Calculated properties

r²SCAN run on ZnCrF6 [R-3, #148], +2.4% uniaxial strain along [0001], other dimensions held finished: max. atomic spin moment ms = 1.736 μB, energy difference ΔE with respect to the unstrained lattice = 2.135 meV per atom, uniaxial stress (tension positive) = 2.371 GPa
r²SCAN run on Ti4N3 [Cmmm, #65], -1.5% uniaxial strain along [010] finished: largest Ti–ligand distance in the first coordination shell = 2.124 Å, mean transverse strain ε_trans = 0.507 %